DFT results

MgSiP2O8 in C2/m
functional: DFT-r2SCAN
electron effective mass m*: 0.47 m_0

NbAu2 in Immm
functional: PET-MAD-S 1.6 (machine-learned potential)
Hill-averaged shear modulus G<sub>H</sub>: 64.80 GPa
E<sub>Hill</sub>: 173.3 GPa
isotropic Poisson ratio (VRH): 0.338
polycrystalline longitudinal sound velocity: 4.111 km/s
transverse wave speed c<sub>T</sub> in a polycrystalline solid: 2.036 km/s
Θ<sub>D</sub> (elastic): 263.4 K